Within r2SCAN meta-GGA, YScO4 (Cm, monoclinic) (under biaxial strain of +1% in the (010) plane) is found to have a distance from Y to its farthest first-shell neighbor of 2.380 Å and an εzz (z normal to the (010) plane) of -1.101 %. YAgSn2S4 (P2/m, monoclinic) ([001] axis strained uniaxially by -2%) was studied in r2SCAN meta-GGA, where its distance from Y to its farthest first-shell neighbor equals 2.772 Å and its average Poisson strain equals 0.789 %.